Calculations on CoNiAl2 (P21, no. 4) (uniaxial strain ∥ [100]: -2%) with DFT (r2SCAN) yield a near-Fermi-level density of states (DOS, window half-width ≈ 0.2 eV) of 0.721 states/eV per atom, an E_strained − E_unstrained of 3.680 meV/atom and a uniaxial normal stress (compression negative) of -5.073 GPa. With PBE+D3(BJ), we obtain for ZrWS4 (P-6m2) (+2% biaxial strain in the (0001) plane) (remark: doubtful: the average over energy may be far from the value at the Fermi level itself, and can even change the other way) a near-Fermi-level density of states (DOS, window half-width ≈ 0.2 eV) of 0.204 states/eV per atom. With PW91, we obtain for Hg2PCl (R3m, no. 160) a near-Fermi-level density of states (DOS, window half-width ≈ 0.2 eV) of 0.152 states/eV per atom. With DFT (LDA), we obtain for δ-WN (P-6m2) (-1.5% uniaxial strain along [11-20]) a near-Fermi-level density of states (DOS, window half-width ≈ 0.2 eV) of 0.518 states/eV per atom and a mean Fermi velocity ⟨v_F⟩ of 7.065 10⁵ m/s. With WC, we obtain for BaCuBi (P63/mmc, no. 194) (1 GPa) a near-Fermi-level density of states (DOS, window half-width ≈ 0.2 eV) of 0.101 states/eV per atom. Calculations on MgPt2In3 (R3m) with SCAN yield a near-Fermi-level density of states (DOS, window half-width ≈ 0.2 eV) of 0.403 states/eV per atom. Calculations on InGaAsSb (R3m, no. 160) with LAK yield a near-Fermi-level density of states (DOS, window half-width ≈ 0.2 eV) of 0.073 states/eV per atom. With rev-vdW-DF2, we obtain for ordered PtSe1.5Te0.5 (P3m1, no. 156) ((0001) plane strained biaxially by -2.4%) a near-Fermi-level density of states (DOS, window half-width ≈ 0.2 eV) of 0.546 states/eV per atom, an E_strained − E_unstrained of 9.907 meV/atom and a direction-averaged in-plane stress σ_ip (positive for tension) of -3.119 GPa. Calculations on NiSnSb2 (R3m, no. 160) with WC yield a near-Fermi-level density of states (DOS, window half-width ≈ 0.2 eV) of 0.615 states/eV per atom and a mean Fermi velocity ⟨v_F⟩ of 5.791 10⁵ m/s. Calculations on SrRuO3 (I4/mcm) (+1.5% biaxial strain in the (001) plane) with DFT (PBE) yield a near-Fermi-level density of states (DOS, window half-width ≈ 0.2 eV) of 0.539 states/eV per atom, a spin polarisation in the vicinity of the Fermi level of -23.83 % and a highest spin moment of any atom of 1.130 Bohr magnetons. In the lab, unstrained SrRuO3 (perovskite, Pnma) shows an ordered moment of 1.4 μB (for Ru, neutron diffraction). With DFT (PBE), we obtain for CoNi3SiGe3 (Pm) (+4.5% shear strain between [100] and [010]) a near-Fermi-level density of states (DOS, window half-width ≈ 0.2 eV) of 0.329 states/eV per atom, an E_strained − E_unstrained of 10.29 meV/atom and a shear stress of 5.486 GPa. With DFT (PBEsol), we obtain for In3AlN3As (Pm, no. 6) (at the lattice parameters of In3AlN3P) a near-Fermi-level density of states (DOS, window half-width ≈ 0.2 eV) of 0.101 states/eV per atom.